When the gas-phase dissociative ionization e⁻ + BMe2(dmae) → BMe2 + dmae⁺ (rearranged) + 2 e⁻ (dmae: 2-dimethylaminoethoxo) is calculated with r2SCAN-D4//ωB97X-D3(BJ) (remark: not checked against measurements), the 0 K thermochemical threshold energy is 10.41 eV.
When the gas-phase ion-pair formation e⁻ + ScH(NEtMe)2 → ScH(NEtMe)⁻ (rearranged) + NEtMe⁺ (rearranged) + e⁻ is calculated with r2SCAN-D4//ωB97X-D3(BJ) (remark: not checked against measurements), the 0 K thermochemical threshold energy is 8.36 eV.
When the gas-phase dissociative electron attachment e⁻ + TiCpBr2 → TiCpBr⁻ + Br is calculated with CCSD(T)//ωB97X-D3(BJ) (remark: not checked against measurements; some of this molecule's thresholds have a large triples correction; a ground state's spin is unsure), the 0 K thermochemical threshold energy is 3.25 eV.
We ran CCSD(T)//ωB97X-D3(BJ) on the gas-phase dissociative electron attachment e⁻ + ZrCpBr2 → ZrBr2 + Cp⁻ (remark: not checked against measurements) and found that its 0 K thermochemical threshold energy is 3.13 eV.
When the gas-phase ion-pair formation e⁻ + Hf(NMe2)3(NSi2H6) → Hf(NMe2)2(NSi2H6)⁺ (rearranged) + NMe2⁻ + e⁻ is calculated with PBE0-D3(BJ)//ωB97X-D3(BJ) (remark: not checked against measurements), the 0 K thermochemical threshold energy is 8.58 eV.
When the gas-phase ion-pair formation e⁻ + TaCl4(hfac) → TaCl3(hfac)⁺ + Cl⁻ + e⁻ (hfac: hexafluoroacetylacetonato) is calculated with ωB97M-V//ωB97X-D3(BJ) (remark: not checked against measurements), the 0 K thermochemical threshold energy is 7.15 eV.
When the gas-phase dissociative ionization e⁻ + NbEtCl4 → NbCl4 + C2H5⁺ + 2 e⁻ is calculated with CCSD(T)//ωB97X-D3(BJ) (remark: not checked against measurements; some of this molecule's thresholds have a large triples correction), the 0 K thermochemical threshold energy is 9.73 eV.
We ran CCSD(T)//ωB97X-D3(BJ) on the gas-phase dissociative ionization e⁻ + Sn(OMe)4 → Sn(OMe)3⁺ + OCH3 + 2 e⁻ (remark: not checked against measurements) and found that its 0 K thermochemical threshold energy is 10.79 eV.
We ran B2GP-PLYP-D3(BJ)//ωB97X-D3(BJ) on the gas-phase ion-pair formation e⁻ + Mo(NtBu)(NMe2) → Mo(NtBu)⁻ + NMe2⁺ (rearranged) + e⁻ (remark: not checked against measurements; spin-contaminated) and found that its 0 K thermochemical threshold energy is 8.78 eV.
When the gas-phase dissociative electron attachment e⁻ + Hf(OMe)4(SMe2) → Hf(OMe)4⁻ + Me2S is calculated with PBE0-D3(BJ)//ωB97X-D3(BJ) (remark: not checked against measurements), the 0 K thermochemical threshold energy is 1.11 eV.
We ran CCSD(T)//ωB97X-D3(BJ) on the gas-phase dissociative ionization e⁻ + GaMe2(OAc) → GaMe2 + OAc⁺ (rearranged) + 2 e⁻ (remark: not checked against measurements) and found that its 0 K thermochemical threshold energy is 12.82 eV.
When the gas-phase dissociative electron attachment e⁻ + YCl3(PMe3) → YCl2(PMe3)⁻ (as loosely held pieces) + Cl is calculated with B2GP-PLYP-D3(BJ)//ωB97X-D3(BJ) (remark: not checked against measurements; a ground state's spin is unsure), the 0 K thermochemical threshold energy is 5.15 eV.
When the gas-phase dissociative electron attachment e⁻ + NbEtF4 → NbEtF3⁻ + F is calculated with CCSD(T)//ωB97X-D3(BJ) (remark: not checked against measurements; a ground state's spin is unsure), the 0 K thermochemical threshold energy is 4.30 eV.
We ran PBE0-D3(BJ)//ωB97X-D3(BJ) on the gas-phase dissociative ionization e⁻ + In(NH2)(NHtBu)2 → In(NH2)(NHtBu)⁺ + NHtBu + 2 e⁻ (remark: not checked against measurements) and found that its 0 K thermochemical threshold energy is 8.87 eV.
When the gas-phase dissociative ionization e⁻ + V(NtBu)Cl3 → V(NtBu)Cl2 + Cl⁺ + 2 e⁻ is calculated with ωB97M-V//ωB97X-D3(BJ) (remark: not checked against measurements; the double hybrid and the other functionals disagree), the 0 K thermochemical threshold energy is 16.26 eV.
When the gas-phase dissociative electron attachment e⁻ + WCl5(thf) → WCl4(thf)⁻ + Cl (thf: tetrahydrofuran) is calculated with PBE0-D3(BJ)//ωB97X-D3(BJ) (remark: not checked against measurements), the 0 K thermochemical threshold energy is 1.03 eV.